Within SOGGA, orthorhombic Bi3Zr4Ti4Sb [Amm2] is found to have a V/N of 21.0 Å^3/atom.